Simulation summary

Compound; Case; Method; Remark; Mean energy of the second-lowest Sb p level in the conduction band (above the valence band edge) [eV]; Bottom of the second-lowest Sb p level in the conduction band (above the valence band edge) [eV]; Top of the second-lowest Sb p level in the conduction band (above the valence band edge) [eV]; Filling of the second-lowest Sb p level in the conduction band [%]; Share on Sb of the second-lowest Sb p level in the conduction band [%]
MgZnO2 (Pmc21) with Sb on 6.25% of the Zn sites (1.3×10²¹ cm⁻³); ordered alloy, periodic array of neutral dopants, at the undoped r2SCAN lattice, site symmetry m, no spin-orbit coupling; HSE06 on r2SCAN geometries; "not checked against measurements; another form is close in energy, and other methods may prefer it"; 6.15; 6.10; 6.21; 0.0; 35